- Ta6Nb5Au intermetallic (Immm): r²SCAN ε1 at 633 nm -10, ε2 at 633 nm 22
- CsCaAlTe3 (cesium calcium aluminum telluride) (Cmcm): r²SCAN+rVV10 atomic volume 37.3 Å^3/atom
- Zr4AgIn intermetallic (Cmmm): r²SCAN 5p-projected electron count per In site in the occupied bands 2.5, EF-referenced center of mass of the occupied In 5p partial DOS -2.43 eV
- Pu2RuAg intermetallic (P4/mmm): r²SCAN L* 80, a* coordinate in CIELAB color space -2, CIELAB yellow-blue coordinate b* 3, CIELAB chroma C* 4
- Co2O3H3Br (C2/m): r²SCAN+U shifted to the HSE06 gap n∞ 1.78, high-frequency dielectric constant 3.18, refractive index at 589 nm 1.81, Δn (long-wavelength limit) 0.029, refractive-index anisotropy at 589 nm 0.032, reciprocal dispersive power 41
- V3NbC2P2 (P3m1): r²SCAN R(450 nm) 48 %, R(550 nm) 51 %, R(633 nm) 52 %, R(650 nm) 53 %
- Ba2LaRuO6 (barium lanthanum ruthenium oxide) (R-3): r²SCAN 4d-projected electron count per Ru site in the occupied bands 5.5, occupied Ru 4d band center relative to the valence band maximum -4.03 eV, 2p-projected electron count per O site in the occupied bands 5.0, occupied O 2p band center relative to the valence band maximum -2.33 eV
- VMo3Se8 (vanadium molybdenum selenide) (P-6m2): r²SCAN+rVV10 minimum vanadium–selenium bond distance d_min 2.49 Å, minimum molybdenum–selenium bond distance d_min 2.53 Å
- CsSrZnCl5 (cesium strontium zinc chloride) (C2/c): r²SCAN+rVV10 mean net atomic charge of Cs from Bader analysis 0.88 e, mean net atomic charge of Sr from Bader analysis 1.63 e, mean net atomic charge of Zn from Bader analysis 1.19 e, mean net atomic charge of Cl from Bader analysis -0.74 e
- Y3Hf3TaN8 (yttrium hafnium tantalum nitride) (R-3m): r²SCAN shear elastic modulus 151 GPa, Young's modulus of elasticity 364 GPa, Poisson's ratio σ 0.21, density 9.13 g/cm3, inverse volume compressibility 208 GPa, Ranganathan–Ostoja-Starzewski anisotropy index 0.04
- Ca2AlTaO6 (calcium aluminum tantalum oxide) (C2/m): r²SCAN principal component of the electric field gradient at the calcium site -2.17 ×10²¹ V/m², (Vxx − Vyy)/Vzz at the Ca site 0.42, magnitude of the Ca quadrupole coupling constant 2.14 MHz, Ca NQR frequency ν_NQR (highest line) 0.450 MHz, principal component of the electric field gradient at the aluminum site -0.21 ×10²¹ V/m², (Vxx − Vyy)/Vzz at the Al site 0.69
- Ca2Ag5Ga5 intermetallic (Pmmm): r²SCAN imaginary dielectric function ε2 (interband only) at 3 eV 10, imaginary dielectric function ε2 (interband only) at 5 eV 4.9
- Sr2NiCoO6 (I4/mmm): r²SCAN mean Co spin moment together with the spin it induces in its surroundings 4.08 μB
- Ti4NbNi intermetallic (P4/mmm): r²SCAN ρλ product along the least favorable axis 22.7 ×10⁻¹⁶ Ω m²
- LuMn2Ge2 (lutetium manganese germanide) (I4/mmm): r²SCAN principal component of the electric field gradient at the lutetium site -5.54 ×10²¹ V/m², (Vxx − Vyy)/Vzz at the Lu site 0.45, magnitude of the Lu quadrupole coupling constant 468 MHz, Lu NQR frequency ν_NQR (highest line) 98.1 MHz, principal component of the electric field gradient at the manganese site 0.93 ×10²¹ V/m², (Vxx − Vyy)/Vzz at the Mn site 0.98
- KMnTe2 (I-4m2): r²SCAN+rVV10 elastic stiffness constant C11 39.3 GPa, elastic stiffness constant C12 14.4 GPa, elastic stiffness constant C13 24.0 GPa, elastic stiffness constant C33 29.9 GPa, elastic stiffness constant C44 13.4 GPa, elastic stiffness constant C66 9.6 GPa